{"formula": "FK₃O₄Se", "sg": "#215", "case": "in the K₃TeO₄F lattice", "xc": "HSE06+BSE", "binding energy of the lowest direct exciton [eV]": 2.892, "energy of the lowest bright exciton [eV]": 4.652, "refractive index at 589 nm with excitons": 1.581}
{"formula": "CsHS", "sg": "#11", "xc": "HSE06+BSE", "binding energy of the lowest direct exciton [eV]": 1.288, "energy of the lowest bright exciton [eV]": 2.919, "refractive index at 589 nm with excitons": 1.896}